DFT results

compound	symmetry	system	functional	remark	result
rhombohedral Al1 Ga3 In1 N5	R3m, rhombohedral	-	r2SCAN meta-GGA	-	unit-cell edge length a 3.225 Å; lattice parameter c 39.90 Å
tetragonal Hf5 Si4	P41212, tetragonal	substitutional Sn on the Si site (site 1 of 2), 1 in 16	PET-OMat-S (machine-learned potential)	-	substitution energy 1.66 eV
(100)-oriented tetragonal Ga1 Ir2 Ti1 surface	I4/mmm, tetragonal	6.1 Å film	WC	-	work function φ 4.60 eV
Hg2SnSiP4	I-4	Te substituting for P, 1 in 16	HSE06 hybrid DFT	doubtful	substitution energy 1.14 eV
tetragonal Hf5 N4	I4/m, tetragonal	-	r2SCAN meta-GGA	-	average volume per atom 12.8 Å³/atom
tetragonal Ca1 Mn4 Si4 Zr1	P4/mmm, tetragonal	substitutional Ta on the Zr site, 1 in 4	GGA-PBEsol	-	mean density of states in a window of roughly ±0.4 eV centred on EF 0.571 states/eV per atom; spin polarisation of the electronic states near the Fermi level 3.88 %; total spin magnetic moment of the cell 29.61 μ_B; largest atomic spin magnetic moment 1.892 μ_B
(10-10)-oriented hexagonal Cu1 Pb1 Y1 surface	P63mc, hexagonal	15.8 Å film	HSE03	-	calculated band gap Eg 0.00 eV
triclinic As1 Ta3	P1, triclinic	-	rev-vdW-DF2	-	mean density of states in a window of roughly ±0.4 eV centred on EF 0.609 states/eV per atom
PtV2S6	C2/m	-	r2SCAN+D3(BJ)	-	average volume per atom 17.4 Å³/atom
cobalt distannide	-	(100)-cut slab, about 13 Å thick, with Zr for the outermost Sn	GGA-PBEsol	-	work function φ 3.08 eV
orthorhombic Au2 Ba1 Ge1 Te4	I222, orthorhombic	-	optPBE-vdW	doubtful: it includes the strain energy of another functional's geometry	heat of formation -0.51 eV/atom
(100)-oriented tetragonal Co1 Mo1 Rh2 surface	I4/mmm, tetragonal	3.8 Å film	r2SCAN meta-GGA	-	nearest-neighbor distance averaged over all atoms 2.536 Å; vertical distance between the film's topmost and bottommost nuclei 1.859 Å; separation of the closest pair of atoms 2.514 Å
tetragonal titanium monotelluride	P4/nmm, tetragonal	2D slab, 4 layers	HSE06+D3(BJ)	-	mean density of states in a window of roughly ±0.2 eV centred on EF 0.446 states/eV per atom
MgPt5Zn4	P4/mmm	(101) surface, 8.5 Å film	WC	-	work function φ 4.13 eV
Mg2Al3GaTe8	C2	-	revTPSS	-	calculated band gap Eg 1.80 eV
(001)-oriented monoclinic Al1 Au1 S2 surface	C2/c, monoclinic	5.8 Å film	r2SCAN meta-GGA	-	IP 6.12 eV
rhombohedral C1 Rh3 Sm1	R-3m, rhombohedral	-	PBEsol+U+D3(BJ)-ATM	-	mean density of states in a window of roughly ±0.4 eV centred on EF 0.655 states/eV per atom; spin polarisation of the electronic states near the Fermi level 57.25 %; largest atomic spin magnetic moment 5.042 μ_B
orthorhombic Ba1 O6 Ru2	Pbam, orthorhombic	-	SevenNet-l3i5 (machine-learned potential)	-	bulk modulus 126 GPa
orthorhombic Ni1 Pb1 Sn2 Sr1	Imm2, orthorhombic	-	r2SCAN meta-GGA	-	density 7.684 g/cm3; nearest-neighbor distance averaged over all atoms 2.732 Å; unit-cell edge length a 4.769 Å; b-axis length 4.870 Å; lattice parameter c 10.99 Å; average Pb nearest-neighbor distance 2.632 Å
Zr2Sn2PtS10	P-3m1	In substituting for Zr, 1 in 6	r2SCAN+D3(BJ)	-	substitution energy 4.67 eV
Ti8Ta	I4/mmm	-	PBEsol+DMFT	-	calculated band gap Eg 0.00 eV
rhombohedral Al4 Ge2 Rh1 Y1	R-3m, rhombohedral	substitutional Co on the Rh site, 1 in 4	r2SCAN meta-GGA	-	mean density of states in a window of roughly ±0.4 eV centred on EF 0.257 states/eV per atom
tetragonal B4 Rh4 Th1	P42/nmc, tetragonal	-	HSEsol	-	mean density of states in a window of roughly ±0.4 eV centred on EF 0.291 states/eV per atom
orthorhombic In2 S1 Si1 Te2	Fmm2, orthorhombic	-	GGA-PBEsol	-	lattice parameter c 19.77 Å; density 5.505 g/cm3; nearest-neighbor distance averaged over all atoms 2.659 Å; average Si nearest-neighbor distance 2.196 Å
(11-20)-oriented rhombohedral Cs1 Er1 S2 surface	R-3m, rhombohedral	4.0 Å film	r2SCAN meta-GGA	-	largest atomic spin magnetic moment 2.924 μ_B
Mn2CoAl	F-43m	Mg substituting for Al, 1 in 8	HSE06 hybrid DFT	doubtful: the moment doesn't fit the electron count, so bands are partly filled on this k-mesh	calculated HOMO-LUMO gap 0.000 eV; total spin magnetic moment of the cell 63.75 μ_B; largest atomic spin magnetic moment 3.747 μ_B
monoclinic Cd3 S2 Se4 Te2 Zn5	Cm, monoclinic	-	MACE-MPA-0 (machine-learned potential)	-	heat of formation -0.60 eV/atom
monoclinic Ir1 La6 O14 Rh1	C2/m, monoclinic	-	BLYP	-	net magnetic moment μ 0.15 Bohr magnetons per atom
(100)-oriented tetragonal Rh2 Ta1 Zn1 surface	I4/mmm, tetragonal	8.1 Å film	BLYP	-	calculated band gap Eg 0.00 eV
cubic perovskite BaNbO3	-	substitutional Ge on the Nb site, 12.5% Ge	PBEsol+DMFT	-	largest local d moment surviving at long times in the paramagnet 0.254 μ_B; largest equal-time local magnetic moment of any d shell 1.502 μ_B
epsilon-Ti2N	P42/mnm	Hf substituting for Ti, 6.25% Hf	r2SCAN+SOC	-	mean density of states in a window of roughly ±0.4 eV centred on EF 0.468 states/eV per atom
tetragonal B2 Mo3	P4/mbm, tetragonal	-	DFT-LDA	-	mean density of states in a window of roughly ±0.4 eV centred on EF 0.530 states/eV per atom